Simulation summary

## (100)-oriented tetragonal Cu$_2$CaAs$_2$ surface (P4/nmm), 6.2 Å thick film
PBEsol results
calculated band gap: 0.0 eV

## LuCuCoP2 (I-4m2), (100) surface, 7.5 Å film
PBEsol results
calculated band gap: 0.0 eV

## monoclinic ordered Hf$_{0.5}$Ti$_{0.5}$S$_{0.5}$Se$_{1.5}$ (Pm), ultrathin sheet, layer count 1
HSE06+D3(BJ) results
calculated band gap: 0.7 eV

## (10-10)-oriented trigonal ThCs$_2$I$_6$ surface (P-3m1), 21.7 Å thick film
r2SCAN results
calculated band gap: 3.5 eV

## orthorhombic Au$_3$Pd$_2$La$_3$ (Cmcm)
HSE06 results
calculated band gap: 0.0 eV

## monoclinic TiPt$_2$Ni$_2$Si$_3$ (P2)
r2SCAN results
calculated band gap: 0.0 eV

## (10-10)-oriented hexagonal VHf$_6$As$_2$ surface (P-62m), 19.1 Å thick film
TASK results
calculated band gap: 0.0 eV

## (10-10)-oriented hexagonal Au$_2$YMg surface (P6$_3$/mmc), 12.0 Å thick film
r2SCAN results
calculated band gap: 0.0 eV

## (100)-oriented monoclinic MoZr$_2$N$_3$ surface (C2/m), 5.7 Å thick film
BEEF-vdW results
calculated band gap: 0.0 eV

## Tl2CSe3 (C2/c)
r2SCAN results
calculated band gap: 1.5 eV

## (100)-oriented tetragonal TaTi$_2$Ge$_2$ surface (P4/mbm), 13.5 Å thick film
HSE06 results
calculated band gap: 0.0 eV

## K2NiF4-type Ca2SiO4 (I4/mmm)
PBEsol+D3(BJ) results
calculated band gap: 4.3 eV

## (11-20)-oriented trigonal Ni$_3$PdGeSi surface (P3m1), 5.9 Å thick film
HSEsol results
calculated band gap: 0.0 eV

## Mg3Y3Au2Ga (P-62m), (10-10) surface, 19.7 Å film
PBEsol results
calculated band gap: 0.0 eV

## rhombohedral UO$_2$Cl$_2$ (uranyl dichloride) (R-3m)
HISS+SOC results
calculated band gap: 4.7 eV

## SrAgBi (F-43m)
r²SCAN+D3(BJ) results
calculated band gap: 0.0 eV